Computed values

Formula & Symmetry & System & experimental value & Functional & Remark & Result \\
\hline
AlB2-type YB$_{2}$ & - & uniaxial strain ε = +1% along [11$\bar{2}$0] & - & DFT (LDA) & - & density of states within about 0.2 eV of the Fermi level 0.333 states/eV per atom; mean Fermi velocity 5.895 10⁵ m/s; energy relative to the unstrained cell 1.326 meV/atom; uniaxial stress, positive in tension 3.621 GPa \\
AlB2-type MgB$_{2}$ & - & under an applied pressure of 20 GPa & - & WC & - & density of states within about 0.2 eV of the Fermi level 0.222 states/eV per atom; mean Fermi velocity 8.713 10⁵ m/s \\
PdPtGe & I$\bar{4}$m2 & - & - & DFT-PBEsol & - & density of states within about 0.2 eV of the Fermi level 0.276 states/eV per atom; mean Fermi velocity 9.794 10⁵ m/s; shear modulus (Hill average) 44.82 GPa; Young's modulus (Hill average) 124.3 GPa; elastic constant C11 226.3 GPa; elastic constant C12 178.1 GPa \\
CaAl2Ge2 & P-3m1 & - & - & DFT-PBEsol & - & density of states within about 0.2 eV of the Fermi level 0.121 states/eV per atom; Drude plasma energy (mean over directions) 2.038 eV; Drude plasma energy (in the basal plane) 2.242 eV; Drude plasma energy (along c) 1.550 eV; resistivity times mean free path, ρλ (mean over directions) 63.20 10⁻¹⁶ Ω m²; resistivity times mean free path, ρλ (in the basal plane) 54.50 10⁻¹⁶ Ω m² \\
Cr3Si-type Nb$_{3}$Sb & - & under an applied pressure of 9 GPa & - & WC & doubtful & density of states within about 0.2 eV of the Fermi level 0.453 states/eV per atom \\
Tl & P6$_{3}$/mmc & - & shear modulus = 2.67 GPa, Young's modulus = 8.27 GPa, C11 = 41.9 GPa (hexagonal, single crystal, 298 K), C12 = 35.4 GPa (hexagonal, single crystal, 298 K, adiabatic) & DFT-PBEsol & - & density of states within about 0.2 eV of the Fermi level 0.410 states/eV per atom; mean Fermi velocity 11.62 10⁵ m/s; shear modulus (Hill average) 5.88 GPa; Young's modulus (Hill average) 16.71 GPa; elastic constant C11 38.85 GPa; elastic constant C12 34.07 GPa \\
HfIr3 & Pm-3m & -1.2% biaxial strain in the (001) plane & - & DFT-PBEsol & - & density of states within about 0.2 eV of the Fermi level 0.652 states/eV per atom; mean Fermi velocity 5.262 10⁵ m/s; Drude plasma energy (mean over directions) 6.119 eV; Drude plasma energy (in the basal plane) 6.096 eV; Drude plasma energy (along c) 6.164 eV; resistivity times mean free path, ρλ (mean over directions) 7.900 10⁻¹⁶ Ω m² \\
LaAgSb2 & P4/nmm & - & - & DFT-PBE & doubtful: the k-mesh, or the interpolation on it, may be too coarse & density of states within about 0.2 eV of the Fermi level 0.273 states/eV per atom \\
anti-NiAs-type NbN & - & - & - & DFT-PBE & - & density of states within about 0.2 eV of the Fermi level 0.199 states/eV per atom; mean Fermi velocity 4.469 10⁵ m/s \\
AlB2-type TiB$_{2}$ & P6/mmm & - & - & DFT-PBE & - & density of states within about 0.2 eV of the Fermi level 0.130 states/eV per atom; Drude plasma energy (mean over directions) 3.582 eV; Drude plasma energy (in the basal plane) 3.678 eV; resistivity times mean free path, ρλ (mean over directions) 22.85 10⁻¹⁶ Ω m²; resistivity times mean free path, ρλ (in the basal plane) 21.05 10⁻¹⁶ Ω m²; resistivity times mean free path, ρλ (along c) 27.57 10⁻¹⁶ Ω m² \\
hcp Cd & P63/mmc & +1.5% shear strain between [0001] and [11-20] & - & DFT-PBE & - & density of states within about 0.2 eV of the Fermi level 0.299 states/eV per atom; mean Fermi velocity 11.93 10⁵ m/s; energy relative to the unstrained cell 0.017 meV/atom; shear stress -0.018 GPa \\
Ti$_{2}$VCN$_{2}$ & P3m1 & - & - & r2SCAN+rVV10 & - & density of states within about 0.2 eV of the Fermi level 0.438 states/eV per atom \\
ScCdGe & P6$_{3}$mc & - & - & DFT (LDA) & - & density of states within about 0.2 eV of the Fermi level 0.474 states/eV per atom \\
Pt$_{2}$Cu & P$\bar{3}$m1 & - & - & DFT (r2SCAN) & - & density of states within about 0.2 eV of the Fermi level 0.918 states/eV per atom; mean Fermi velocity 4.899 10⁵ m/s \\
hexagonal close-packed Ag & - & uniaxial strain ε = +2% along [1$\bar{1}$00] & - & DFT-PBE & - & density of states within about 0.2 eV of the Fermi level 0.287 states/eV per atom; mean Fermi velocity 12.98 10⁵ m/s \\
L12 ZrAl$_{3}$ & Pm$\bar{3}$m & - & - & WC & - & density of states within about 0.2 eV of the Fermi level 0.440 states/eV per atom; mean Fermi velocity 7.490 10⁵ m/s \\
ordered W$_{0.8}$Mo$_{0.2}$ & R$\bar{3}$m & - & - & WC & - & density of states within about 0.2 eV of the Fermi level 0.491 states/eV per atom \\
VMoC & R3m & - & - & DFT-PBEsol & - & density of states within about 0.2 eV of the Fermi level 0.786 states/eV per atom; mean Fermi velocity 3.581 10⁵ m/s; elastic constant C11 450.7 GPa; elastic constant C12 138.5 GPa; elastic constant C13 165.7 GPa; elastic constant C33 446.0 GPa \\
Au & Fm-3m & - & - & PBE+SOC & - & density of states within about 0.2 eV of the Fermi level 0.295 states/eV per atom; mean Fermi velocity 13.01 10⁵ m/s \\
D022 TiAl3 & I4/mmm & at 3 GPa & - & rVV10 & - & density of states within about 0.2 eV of the Fermi level 0.428 states/eV per atom; mean Fermi velocity 4.662 10⁵ m/s \\
Zr$_{3}$CN$_{2}$ & P$\bar{3}$m1 & - & - & r2SCAN+D3(BJ) & - & density of states within about 0.2 eV of the Fermi level 0.285 states/eV per atom \\
ZrHfC & R3m & - & - & DFT-PBEsol & - & density of states within about 0.2 eV of the Fermi level 0.499 states/eV per atom; mean Fermi velocity 3.935 10⁵ m/s; shear modulus (Hill average) 75.73 GPa; Young's modulus (Hill average) 191.8 GPa; elastic constant C11 295.6 GPa; elastic constant C12 68.80 GPa \\
Heusler TaNi$_{2}$Ga & - & - & - & DFT (r2SCAN) & - & density of states within about 0.2 eV of the Fermi level 0.503 states/eV per atom; mean Fermi velocity 3.993 10⁵ m/s \\
AgAl & P6$_{3}$/mmc & - & - & PW91 & - & density of states within about 0.2 eV of the Fermi level 0.343 states/eV per atom; mean Fermi velocity 8.660 10⁵ m/s \\
TaWTi2 & F-43m & - & - & DFT-PBEsol & - & density of states within about 0.2 eV of the Fermi level 1.762 states/eV per atom; mean Fermi velocity 3.638 10⁵ m/s; spin polarisation near the Fermi level 0.02 %; shear modulus (Hill average) 49.67 GPa; Young's modulus (Hill average) 136.6 GPa; elastic constant C11 237.8 GPa \\
C15 ZrMo$_{2}$ & Fd$\bar{3}$m & - & - & PBE+rVV10L & - & density of states within about 0.2 eV of the Fermi level 0.556 states/eV per atom \\
ZrTa$_{2}$C$_{3}$ & I4/mmm & - & - & DFT-PBEsol & - & density of states within about 0.2 eV of the Fermi level 0.298 states/eV per atom; Drude plasma energy (mean over directions) 6.682 eV; Drude plasma energy (in the basal plane) 6.595 eV; Drude plasma energy (along c) 6.851 eV; resistivity times mean free path, ρλ (mean over directions) 9.158 10⁻¹⁶ Ω m²; resistivity times mean free path, ρλ (in the basal plane) 9.350 10⁻¹⁶ Ω m² \\
CuPt & P$\bar{6}$m2 & - & - & DFT-PBEsol & doubtful & density of states within about 0.2 eV of the Fermi level 0.426 states/eV per atom \\
delta-WN & P$\bar{6}$m2 & - & - & RPBE+SOC & - & density of states within about 0.2 eV of the Fermi level 0.566 states/eV per atom; mean Fermi velocity 6.238 10⁵ m/s \\
purple plague (AuAl$_{2}$) & Fm$\bar{3}$m & (001)-plane biaxial strain: +2%, cell clamped out of plane & - & AM05 & - & density of states within about 0.2 eV of the Fermi level 0.304 states/eV per atom; mean Fermi velocity 10.91 10⁵ m/s; energy relative to the unstrained cell 11.09 meV/atom; mean in-plane stress, positive in tension 4.635 GPa \\
AgTi & I41/amd & - & - & DFT (r2SCAN) & - & density of states within about 0.2 eV of the Fermi level 0.588 states/eV per atom; mean Fermi velocity 4.132 10⁵ m/s; spin polarisation near the Fermi level -0.16 %; largest spin moment on one atom 1.277 μB \\
TiC2 & P6/mmm & - & - & DFT-PBE & - & density of states within about 0.2 eV of the Fermi level 0.325 states/eV per atom; mean Fermi velocity 5.107 10⁵ m/s \\